According to optB88-vdW//rev-vdW-DF2, CCHCHCHC(C)CHC* + O* → CCHC(C)CHCHCC* + OH* on Ru(0001) (remark: the same calculation in rev-vdW-DF2 missed its lab check) has an activation energy relative to the separately adsorbed reactants of 2.02 eV.

According to transition-state theory on r²SCAN+rVV10, the reaction O-[C6H11]* + HfCl4 → O-HfCl3* + [C6H11]Cl at a full inhibitor layer of 3-hexyne (bound by hexyne + H* → C6H11*; 2.7 per nm²) on OH-terminated amorphous TiO2 (4.1 OH nm⁻²) (1.46 nm² periodic slab, gas held at 10 Pa) (remark: not checked against measurements; an unconfirmed saddle; one patch of a glass that a learned potential made; with estimated vibrations) has a log10(r_net / s⁻¹) per site at 150 °C, competing reactions neglected of -11.5, a log10(r_net / s⁻¹) per site at 250 °C, competing reactions neglected of -6.8 and a log10(r_net / s⁻¹) per site at 350 °C, competing reactions neglected of -3.6.

According to transition-state theory on r²SCAN+rVV10 (no better than guessing on published processes), the initial uptake of HfCl4 with no inhibitor on bare Cu(111) versus β-Si3N4(0001) with 6.0 Si-H and 6.0 NH per nm² (precursor at 10 Pa) (remark: this method missed its lab check on sticking probabilities; first steps on ideal surfaces, not a film's selectivity; the limits are for a further step that takes 1 s or no time; this approach missed its lab check on selectivity; uptake on H-terminated Si3N4 may be too low) has a lower limit of log10 of the uptake rate on Cu(111) over that on H-terminated Si3N4 (150 °C) of 14.3, a lower limit of log10 of the uptake rate on Cu(111) over that on H-terminated Si3N4 (250 °C) of 9.5, a lower limit of log10 of the uptake rate on Cu(111) over that on H-terminated Si3N4 (350 °C) of 6.2, a upper limit of log10 of the uptake rate on Cu(111) over that on H-terminated Si3N4 (150 °C) of 24.3, a upper limit of log10 of the uptake rate on Cu(111) over that on H-terminated Si3N4 (250 °C) of 20.6 and a upper limit of log10 of the uptake rate on Cu(111) over that on H-terminated Si3N4 (350 °C) of 18.1.

At the HSE06 + transition-state theory with a kT/h prefactor level, an O vacancy near an interface of the Hf0.5Zr0.5O2/SiO2/Si(001) stack (0.1 Å into the amorphous SiO2 from interface 2, the first interface of SiO2 with Hf0.5Zr0.5O2, total charge 0, reaction: the O vacancy + H2 → 2 H on its cations) (remark: one path at one site in one model; not checked against measurements) shows a log10 k_f (k_f in s⁻¹, ZPE-corrected) at 125 °C of 8.3, a log10 k_f (k_f in s⁻¹, ZPE-corrected) at 400 °C of 10.4, a log10 k_r (s⁻¹, ZPE-corrected, T = 125 °C) of -19.0 and a log10 k_r (s⁻¹, ZPE-corrected, T = 400 °C) of -5.7.

At the r²SCAN+rVV10 level, one CO2 molecule in organosilicate glass (SiCOH) with CH3/Si = 1/3 (Si30C10O55H30 model) (bottleneck of one cell, d(center–nearest atom) = 2.36 Å in the unperturbed host, guest–host d_min = 2.35 Å for O···H) (remark: not checked against measurements; the glass is a bond-switching model; one of the path's saddles is unconfirmed, so the barrier may be too low) shows a permeation barrier (highest point on the lowest-barrier path through the glass, relative to the free gas) of 0.41 eV, a migration barrier from the lowest-energy site to the highest saddle point on the most favorable path through the glass of 0.88 eV and a ZPE correction to the activation energy of permeation of 0.04 eV.

According to harmonic transition-state theory on rev-vdW-DF2, cyclo[CH(O)CH2CH2CHCHCH]* → chd* + O* on W(110) (chd: 1,3-cyclohexadiene) (remark: this method missed its lab check on barriers) has a log₁₀ of the forward rate constant k_f (s⁻¹) at 200 °C of 10.7, a log₁₀ of the forward rate constant k_f (s⁻¹) at 300 °C of 11.2, a log₁₀ of the forward rate constant k_f (s⁻¹) at 400 °C of 11.5 and a base-10 logarithm of the per-site reverse rate constant in s⁻¹ at 300 °C and unit coverages of -2.2.

At the PBEsol on r²SCAN geometries level, an extra aluminum atom in CH2-bridged organosilicate glass (SiCOH) with a CH2 bridge fraction of 0.25 (net charge 0, mean of per-cell minimum-energy sites) (remark: not checked against measurements; the glass is a bond-switching model) shows an E_sol (ref. bulk Al) of 2.31 eV and a solution energy relative to a free aluminum atom of -1.50 eV.

At the ωB97X-D3(BJ) level, gaseous Si(SiCl3)Cl2⁻ (singlet, anion of: dichloro(trichlorosilyl)silicon) shows a ZPVE of 0.251 eV, a smallest harmonic wavenumber of 34 cm^-1 and a highest vibrational frequency in the harmonic approximation of 578 cm^-1.

According to hybrid DFT (HSE06), O-site Cl in amorphous In-Zn mixed oxide ([In]:[Zn] = 1:3) (oxygen site, original nearest neighbors: Zn 2.02 Å, In 2.11 Å, In 2.11 Å, In 2.45 Å) (remark: a learned potential made the glass; not checked against measurements; one site in one model) has an energy of reaction of ½Cl2 with the oxygen vacancy of charge 0 to give a filled site of charge +1 (Fermi level at the bottom of the conduction band, negative if energetically favourable) of -1.49 eV and an energy of reaction of ½Cl2 with the oxygen vacancy of charge +2 to give a filled site of charge +1 (Fermi level at the bottom of the conduction band, negative if energetically favourable) of -0.56 eV.

At the r²SCAN+rVV10 level, an unsupported (011) nanosheet comprising 8 cationic layers of orthorhombic Pca21-ZrO2 (1 by 2 cell, polar axis c, positive face takes up 3 OH⁻ and negative face an equal number of H⁺ per 76 Å² cell) (remark: not checked against measurements; it may have no barrier to the lower form; only metastable) shows a ⟨d_M–O⟩ for μ_2-O at the positive polar surface of 2.03 Å, a mean Bader charge q_B of μ_2-O at the surface on the positive side of the polarization of -1.30 e, a ⟨d_M–O⟩ for μ_3-O at the positive polar surface of 2.13 Å, a mean Bader charge q_B of μ_3-O at the surface on the positive side of the polarization of -1.31 e, an average length of the bond from OH to its 1 coordinating metal ion at the positive polar termination of 1.96 Å and an average net Bader charge of 1-fold cation-coordinated OH at the positive polar surface of -0.65 e.

At the LAK on r²SCAN geometries level, an O atom (bonded to 1 Ga and 3 Zn; 3.51 Å from the defect) at an O vacancy (charge 0; the missing O was bonded to 1 Ga and 2 Zn; nearest metals Ga at 1.6 Å, Zn at 1.7 Å, Zn at 2.4 Å, Zn at 2.8 Å and Zn at 2.8 Å) in amorphous GaZnO_x (Ga/Zn = 1/5) (remark: such values missed their lab check; a learned potential made the glass) shows a C_Q(¹⁷O) of -3.54 MHz.

According to B2GP-PLYP-D3(BJ)//ωB97X-D3(BJ), the reaction TeOBr(g) → TeBr(g) + O(g) (remark: not checked against measurements) has a bond dissociation energy D_0 of 3.47 eV.

At the DFT (r2SCAN) level, a Zn atom (bonded to 4 O; 3.01 Å from the defect) at interstitial H (charge -1; as H on metal; nearest metals Zn at 1.7 Å, In at 1.8 Å, Ga at 3.0 Å, Zn at 3.0 Å and Ga at 3.5 Å) in a-InGaZnO4 (cooling rate 270 K/ps) (remark: not checked against measurements; a learned potential made the glass; usually not the lowest form at this charge; without the cell's charged background, about 0.2 eV higher per unit of positive charge; with the core hole its sign may differ) shows a Zn 1s binding energy shift in the initial-state approximation, relative to the Zn mean in the pristine film of 0.29 eV and an initial-state contribution to the Zn 1s binding energy shift, referenced to the same atom with no defect present of 0.03 eV.

According to HSE06-D3//r²SCAN+rVV10, HF on hydroxylated rutile SnO2(110) (4.7 terminal OH, 4.7 bridging OH per nm²) (molecularly adsorbed at 0.78 per nm²) (remark: not checked against measurements; partly dissociated, with a bond stretched by over 18%; depends on the slab's thickness) has an electronic adsorption energy ΔE_ads, exothermic negative of -0.70 eV.

According to optB88-vdW//rev-vdW-DF2, the reaction CH3C(CH)CH2* → CH3C(CH)CH* + H* on Al/Sc-terminated Al3Sc(111) (remark: not checked against measurements) has a ΔE_rxn (species adsorbed separately) of -0.45 eV.

At the DFT-PBEsol level, the 1/2⟨110⟩ edge dislocation in Pd (space group Fm-3m) (Burgers vector 1/2⟨110⟩, line along ⟨112⟩, glide plane (111), dipole array with cores 24 Å apart) (remark: not checked against measurements) shows an E/L (core + elastic) of 0.735 eV/Å, a prelogarithmic energy factor of 0.354 eV/Å and a dislocation formation volume per unit length of 3.2 Å³/Å.